Calculated properties

ordered GaTe0.5Se0.5, nanosheet, +2% biaxial strain in its plane
functional: revPBE
remark: doubtful
ionisation energy: 5.54 eV

WS2, sheet
functional: r2SCAN
ionisation energy: 5.91 eV

GeS, nanosheet, +0.8% uniaxial strain in its plane, at right angles to a shortest lattice vector
functional: PBEsol
ionisation energy: 4.59 eV

GeSe, sheet, +3% uniaxial strain along a shortest lattice vector
functional: HSE06@PBE
ionisation energy: 4.60 eV

TlGaSeTe, sheet
functional: PBEsol
remark: doubtful
ionisation energy: 5.17 eV

InSe, nanosheet, +1.5% biaxial strain in its plane
functional: LDA
ionisation energy: 5.99 eV

MoS2, sheet
functional: BLYP
ionisation energy: 5.69 eV

BO2N, nanosheet, -0.5% uniaxial strain in its plane, at right angles to a shortest lattice vector
functional: LDA
remark: doubtful
ionisation energy: 7.77 eV

ordered VS1.5Se0.5, nanosheet, +2% biaxial strain in its plane
functional: r2SCAN+rVV10
remark: doubtful
ionisation energy: 6.00 eV

ordered Hf0.5Ti0.5SSe, nanosheet, +0.8% biaxial strain in its plane
functional: HSE03
ionisation energy: 6.12 eV

In2Te3, nanosheet
functional: PBE
ionisation energy: 4.89 eV

BiSbSTe2, nanosheet
functional: PBE
remark: doubtful
ionisation energy: 5.12 eV